Calculated properties

[HSE06 hybrid DFT] monoclinic HfO2 in P21/c, Nb on Hf's site next to interstitial N, charge +1, spin 1/2, about C1 symmetry, nucleus: O with 1 N at 1.33 Å, 1 Nb at 2.03 Å and 2 Hf at 2.52 to 2.75 Å, part of the defect, 1.33 Å from the atom with the most spin (remark: this charge is never the stable one): net p spin on the atom (in its PAW sphere) = 0.292 electrons